| Formula | Space group | Case | Theory | Remark | Result | expt. |
|---|---|---|---|---|---|---|
| RuPd8 | I4/mmm | - | PBEsol | - | magnetic moment per atom 0.37 μ_B/atom | - |
| GeS2 (germanium disulfide) | Pc | substitutional B on the Ge site (site 5 of 6), site fraction 1/12 | PBEsol | - | net spin magnetisation per cell 1 μ_B; largest on-site spin moment 0.154 μ_B | - |
| Pt6PdNi8 | C2/m | - | HSE06 | doubtful: the cells may be in different spin or electronic states, so their differences needn't come from the stated change | DOS within ~0.4 eV of E_F 0.361 states/eV per atom; DOS spin polarization near E_F -33.33 %; largest on-site spin moment 1.283 μ_B | - |
| MgCuAs | - | (11-20)-oriented slab, roughly 8 angstroms thick, using the ordered phase's crystallographic axes, outermost magnesium atoms replaced by mercury | HSEsol+SOC | - | calculated bandgap energy 0.70 eV | - |
| La4AuAg2Ga | R-3m | - | PBEsol | - | DOS within ~0.2 eV of E_F 0.939 states/eV per atom; isotropic shear modulus μ (Hill approximation) 16.24 GPa; Young's modulus (Voigt–Reuss–Hill average) 44.82 GPa; elastic modulus C11 89.78 GPa; elastic modulus C12 52.86 GPa; elastic modulus C13 44.86 GPa | - |
| Ta2GaC MAX phase | - | substitutional Li on the Ga site, site fraction 1/8 | SOGGA11 | - | DOS within ~0.4 eV of E_F 0.351 states/eV per atom | - |
| ScBiFe2O6 | R3 | Co substituting for Fe (site 2 of 2), 7.14% Co | PBEsol | - | DOS within ~0.4 eV of E_F 0.457 states/eV per atom; DOS spin polarization near E_F -88.20 %; net spin magnetisation per cell 41 μ_B; largest on-site spin moment 3.352 μ_B | - |
| HfTi4C2N3 | R3m | - | rMS-RPBEl | - | DOS within ~0.4 eV of E_F 0.323 states/eV per atom | - |
| CdS | R3m | - | HSE06 | - | a-axis lattice constant 4.166 Å; unit-cell edge length c 40.71 Å; D_calc 4.705 g/cm^3; mean nearest-neighbour distance 2.548 Å; shortest interatomic distance 2.547 Å | CdS (greenockite, P63mc): density 4.9 g/cm³ (298 K, specific gravity) |
| K2PdCd2Cl8 | C2/m | - | HSE06 | - | formation energy -1.34 eV per atom | - |
| Ga5PSb4 | I-4 | Sn substituting for Ga (next to 4 Sb), 1 in 20 | PBEsol+D3(BJ) | doubtful: it includes the strain energy of another functional's geometry | energy of substitution 0.80 eV | - |
| Pt3Pd2 | - | (110)-oriented slab, approx. thickness: 8 Å, orientation: {100} (parent cubic basis), substitution: Ni for outermost Pd | HSE06 | doubtful | workfunction 5.11 eV | - |
| PbS2 (lead(IV) sulfide) | Pa-3 | substitutional In on the Pb site, site fraction 1/16 | PBEsol | - | energy of substitution 0.26 eV | - |
| TaCo4Al3 | I4/mmm | - | EAM (force field) | - | average volume per atom 13.6 Å³ per atom | - |
| Ti4AuC2As | P-6m2 | substitutional Li on the Au site, site fraction 1/4 | r²SCAN+SOC | - | energy of substitution 1.07 eV | - |
| SnBiSe3 | P2_1/m | - | MS1 | doubtful: it includes the strain energy of another functional's geometry | formation energy -0.28 eV per atom | - |
| Nb2C (diniobium carbide) | P-3m1 | substitutional Ge on the C site, site fraction 1/9 | r2SCAN | - | energy of substitution 4.02 eV | - |
| Sc4Pd2NiZn | R-3m | (11-20)-oriented surface, 11.5 Å thick layer | r2SCAN | - | mean nearest-neighbour distance 2.694 Å; z_max − z_min of the slab's atomic positions 9.428 Å; shortest interatomic distance 2.563 Å | - |
| YCoBN | P4/nmm | neutral Co-on-Y antisite defect, supercell size: 32 atoms | r2SCAN | - | avg. 1NN radial relaxation around the defect (+ outward, − inward) 0.031 Å; maximum host-atom displacement 0.087 Å | - |
| TiNb2Mo | F-43m | (110) surface, 9.1 Å film | PBEsol | - | DOS within ~0.2 eV of E_F 1.296 states/eV per atom | - |
| ordered In2.5Al0.5N2As | P3m1 | - | r2SCAN | - | DOS within ~0.4 eV of E_F 0.137 states/eV per atom | - |
| Au3Ag4 | C2/m | (100) surface, 12.3 Å film | HISS | - | calculated bandgap energy 0.00 eV | - |
| SrMg2CrN4 | Pmn2_1 | (0 1 0)-oriented surface, 11.2 Å thick layer | HSE06 | - | calculated min. direct gap 2.685 eV | - |
| InGa6P3As4 | R3m | neutral Ga vacancy (site 3 of 6), 42-atom cell | r2SCAN | - | avg. 1NN radial relaxation around the defect (+ outward, − inward) -0.224 Å; maximum host-atom displacement 0.227 Å | - |